Simulation summary

According to r²SCAN, Ca₅Ga₂ [C2/c] has a mass per unit volume of 2.46 g/cc, a decomposition energy (negative if stable) of 25 meV atom⁻¹, an energy of cohesion of 2.65 eV per atom and a density of states at the Fermi level of 0.53 per eV per atom.
According to HSE, Tl₂GeO₃ [P-1] has a volume per atom of 20 A^3/atom.
According to r2SCAN+rVV10, the (100) surface of GeSeS [I212121] has an E_surf of 0.5 J m⁻².
At the r²SCAN level, the (110) surface of SiN [Pnnm] shows an E_surf of 1.6 J m⁻².
In the lab, V2O3 (C2/c) shows an ordered moment of 1.2 μB (monoclinic, for V, neutron diffraction). At the r2SCAN+U level, monoclinic V₂O₃ (remark: the magnetic order is undecided) shows a largest atomic magnetic moment of 1.46 μ_B and a μ0M of 0.00 T.
According to r2SCAN+rVV10, the (011) surface of Ba₃Sn(PF₆)₈ [Amm2] (remark: perhaps lowered by a distortion) has an E_surf of 0.1 J m⁻².
According to r²SCAN, NiSi3 [R-3m] has a volume per atom of 16 A^3/atom.
At the r²SCAN level, Na₂PtAu₃ [R-3m] shows a mass per unit volume of 11.79 g/cc, a decomposition energy (negative if stable) of 11 meV atom⁻¹, an energy of cohesion of 3.40 eV per atom and a density of states at the Fermi level of 0.25 per eV per atom.
According to HSE06 with spin-orbit coupling where it matters, at 300 K, AgZn2AlSe3S [Cm] (carriers: holes) has a m*_DOS,h (HSE06) of 0.85 m_e.
At the r²SCAN level, TlGa₃O₆ [Pna2₁] shows a compression modulus of 150 GPa.
At the r²SCAN level, the (100) surface of Fe₈Ga [C2/m] shows a vacuum work function of 4.4 eV.
At the r²SCAN level, SmScSeS2 [Pna21] shows a volume per atom of 23 A^3/atom.